* MgCa4Se5 in R-3m: DFT-r2SCAN (remark: without LO-TO splitting) highest-frequency Γ mode without LO–TO splitting 287 cm-1